orthorhombic K₂LuHfO₃N (Pnma) was studied in HSE06, where its calculated band gap equals 4.06 eV. trigonal BiSb₄Te₂ (P3̄m1) was studied in r²SCAN+D4, where its calculated band gap equals 0.00 eV. Within DD-r²SCANH with spin-orbit coupling, trigonal Cd₂SF₂ (P3̄m1) is found to have a calculated band gap of 2.90 eV. Within r²SCANh, triclinic Ag₁₆Al₁₅ReSe₂₄S₈ (P1) is found to have a calculated band gap of 1.38 eV. Within r²SCAN+rVV10, trigonal NaIrSeS (P3m1) is found to have a calculated band gap of 1.25 eV. Within HSE06, monoclinic Ca₃PbCdS₅ (Cm) is found to have a calculated band gap of 2.37 eV. Within HSE06, tetragonal Lu₂Zr₅O₁₃ (I4̄m2) is found to have a calculated band gap of 4.36 eV. Measurements on PbO2 (β, P42/mnm) find an optical gap of 1.7 eV. orthorhombic plumbic oxide (Pbca) was studied in HSE06, where its calculated band gap equals 0.00 eV. monoclinic Rb₁₂Zn₁₇SnS₂₄ (C2) was studied in HSE06, where its calculated band gap equals 2.71 eV. Within r²SCAN, tetragonal Pr₂TcO₅ (I4/m) (remark: 4f levels left out) is found to have a calculated band gap of 0.98 eV. Sc4Zr2C5 (C2/m) was studied in HSE06, where its calculated band gap equals 0.00 eV. When HfO2 (phase not stated) is measured, the band gap is 5.5 eV (bulk). HfO2 (P63/mmc) was studied in HSE06+D3, where its calculated band gap equals 2.55 eV. orthorhombic (NO₂)PF₆ (Cmmm) was studied in HSE06+D3, where its calculated band gap equals 5.58 eV. cubic NaMg₆GaS₈ (Fm3̄m) was studied in r²SCAN, where its calculated band gap equals 2.11 eV. monoclinic Li₈TlPb₂BiO₁₂ (C2) was studied in r²SCAN, where its calculated band gap equals 1.98 eV. Within DD-r²SCANH with spin-orbit coupling, monoclinic Na₁₅Mg₄Al₇Sn₄O₃₀ (C2) is found to have a calculated band gap of 7.41 eV. orthorhombic Be₄TeS₃ (Pmn2₁) was studied in HSE06, where its calculated band gap equals 3.87 eV. Within r²SCAN, cubic Al₄AsP₃ (P4̄3m) is found to have a calculated band gap of 1.63 eV. monoclinic TaMo₇PdAu₃ (C2/m) was studied in r²SCAN, where its calculated band gap equals 0.00 eV. Within HSEsol, triclinic (NH₄)₃LiSn₄F₁₂ (P1) is found to have a calculated band gap of 4.92 eV. CuGeSiP3 (Cc) was studied in evGW0, where its calculated band gap equals 0.66 eV. Within r²SCAN, cubic CoAl₃₂N₃₁ (P4̄3m) is found to have a calculated band gap of 1.43 eV. Within HSE06, monoclinic K₁₆Mo₇O₂₉ (Pm) is found to have a calculated band gap of 2.41 eV. Within HSE06, tetragonal Zn₂GeTe₄ (I4̄) is found to have a calculated band gap of 0.96 eV.